Calculated properties

Within DFT-PBEsol, Cu3Ti (space group Pmmn) is found to have an electronic density of states near the Fermi level (within about 0.4 eV) of 0.585 states/eV per atom. SnNb₂SiAs₂ (space group No. 11) (superlattice, 2/2 stacking) was studied in MGGAC, where its electronic density of states near the Fermi level (within about 0.4 eV) equals 0.268 states/eV per atom. CuPd₂Hf (space group No. 123) was studied in r2SCAN+rVV10, where its electronic density of states near the Fermi level (within about 0.4 eV) equals 0.771 states/eV per atom. Within DFT-r2SCAN, Ag2Au (space group P-3m1) is found to have an electronic density of states near the Fermi level (within about 0.4 eV) of 0.257 states/eV per atom. Within DFT-PBEsol, Al₂HgNi₃ (space group No. 123) is found to have an electronic density of states near the Fermi level (within about 0.4 eV) of 0.479 states/eV per atom. Within DFT-PBEsol, HfTiAs (space group Cmm2) (2 + 2 superlattice) is found to have an electronic density of states near the Fermi level (within about 0.4 eV) of 0.681 states/eV per atom. InPdNb₄ (space group No. 65) was studied in BEEF-vdW, where its electronic density of states near the Fermi level (within about 0.4 eV) equals 0.761 states/eV per atom. Ag₂Y₂SiGe (space group No. 187) (superlattice, 1/1 stacking) was studied in AM05, where its electronic density of states near the Fermi level (within about 0.4 eV) equals 0.391 states/eV per atom. Within DFT (LDA), Ni₄Pt (space group No. 87) is found to have an electronic density of states near the Fermi level (within about 0.4 eV) of 1.529 states/eV per atom, a degree of spin polarisation around EF of -55.40 % and a largest local spin magnetic moment μ_spin of 0.671 μ_B. NiPt₂Pd₂Fe₃ (space group No. 107) (superlattice, 1/1 stacking) was studied in DFT-r2SCAN, where its electronic density of states near the Fermi level (within about 0.4 eV) equals 0.624 states/eV per atom, its degree of spin polarisation around EF equals -56.22 %, its largest local spin magnetic moment μ_spin equals 3.463 μ_B and its orbital moment of the most magnetic element equals 0.059 μ_B. Within DFT-r2SCAN, SnCuNi₂ (space group No. 38) is found to have an electronic density of states near the Fermi level (within about 0.4 eV) of 0.554 states/eV per atom. Within v2-sregTM, Al₂Cu₂Co (space group No. 44) is found to have an electronic density of states near the Fermi level (within about 0.4 eV) of 0.467 states/eV per atom. Within DFT-HSE06, AgEuAs (space group No. 194) (remark: doubtful) is found to have an electronic density of states near the Fermi level (within about 0.4 eV) of 0.039 states/eV per atom. Within vdW-DF-cx, MoPt3 (space group Pm-3m) (remark: doubtful: the run may have ended in a false, metastable or unconverged electronic or spin state) is found to have an electronic density of states near the Fermi level (within about 0.4 eV) of 1.347 states/eV per atom and a largest local spin magnetic moment μ_spin of 0.000 μ_B. Within DFT-HSE06, BiLuYO₂ (space group No. 65) (superlattice, 1/1 stacking) is found to have an electronic density of states near the Fermi level (within about 0.4 eV) of 0.094 states/eV per atom. Y4PdAuPb2 (space group P-1) (2 + 2 superlattice) was studied in DFT-PBEsol, where its electronic density of states near the Fermi level (within about 0.4 eV) equals 0.655 states/eV per atom. Cu₂Pt₂IrCo (space group No. 12) (superlattice, 1/1 stacking) was studied in BEEF-vdW, where its electronic density of states near the Fermi level (within about 0.4 eV) equals 0.991 states/eV per atom, its degree of spin polarisation around EF equals -42.75 % and its largest local spin magnetic moment μ_spin equals 1.869 μ_B. IrCoVSi₃ (space group No. 160) (superlattice, 2/2 stacking) was studied in DFT-PBEsol, where its electronic density of states near the Fermi level (within about 0.4 eV) equals 0.439 states/eV per atom. Cd₂Nb₄TiZr (space group No. 115) (superlattice, 1/1 stacking) was studied in DFT-r2SCAN, where its electronic density of states near the Fermi level (within about 0.4 eV) equals 1.137 states/eV per atom. Within DFT-PBEsol, Ni₃PdGe₂ (space group No. 99) is found to have an electronic density of states near the Fermi level (within about 0.4 eV) of 0.277 states/eV per atom. PtPdSe₄ (space group No. 29) (superlattice, 2/2 stacking) was studied in WC, where its electronic density of states near the Fermi level (within about 0.4 eV) equals 0.589 states/eV per atom. Within WC, ScCoBC (space group Pmm2) (2 + 2 superlattice) is found to have an electronic density of states near the Fermi level (within about 0.4 eV) of 0.583 states/eV per atom. Within DFT-r2SCAN, Pd₆NbTa (space group No. 25) (superlattice, 1/1 stacking) is found to have an electronic density of states near the Fermi level (within about 0.4 eV) of 0.524 states/eV per atom. NbHfMgC (space group No. 13) (superlattice, 2/2 stacking) was studied in DFT-HSE06, where its electronic density of states near the Fermi level (within about 0.4 eV) equals 0.421 states/eV per atom. Ru₃WTi₂Ta₂ (space group No. 99) (superlattice, 2/2 stacking) was studied in r2SCAN+SOC, where its electronic density of states near the Fermi level (within about 0.4 eV) equals 0.490 states/eV per atom. Within LDA (VWN), Ni₄LuYSb₂ (space group No. 187) (superlattice, 1/1 stacking) is found to have an electronic density of states near the Fermi level (within about 0.4 eV) of 0.638 states/eV per atom. Ni₂TiSc₃ (space group No. 123) was studied in DFT-PBEsol, where its electronic density of states near the Fermi level (within about 0.4 eV) equals 1.036 states/eV per atom. Within DFT (LDA), Pd2In3Ga (space group Pn-3m) (remark: doubtful) is found to have an electronic density of states near the Fermi level (within about 0.4 eV) of 0.349 states/eV per atom. Cd₂Ni₂Pt₂TiZr (space group No. 115) (superlattice, 1/1 stacking) was studied in r2SCAN-L, where its electronic density of states near the Fermi level (within about 0.4 eV) equals 0.712 states/eV per atom. FePtAuCu (space group I-4m2) was studied in PBEsol+SOC, where its electronic density of states near the Fermi level (within about 0.4 eV) equals 0.808 states/eV per atom, its largest local spin magnetic moment μ_spin equals 3.084 μ_B and its max. abs. orbital moment on a single atom equals 0.066 μ_B. Within vdW-DF, InAlV₄C₂ (space group No. 164) (superlattice, 2/2 stacking) is found to have an electronic density of states near the Fermi level (within about 0.4 eV) of 0.628 states/eV per atom. MnCo2Sn (space group P4/mmm) was studied in vdW-DF2, where its electronic density of states near the Fermi level (within about 0.4 eV) equals 0.726 states/eV per atom, its degree of spin polarisation around EF equals 14.79 % and its largest local spin magnetic moment μ_spin equals 3.204 μ_B. As measured, MnCo2Sn (L2_1, Fm-3m) has an ordered moment of 4 μB (for Mn).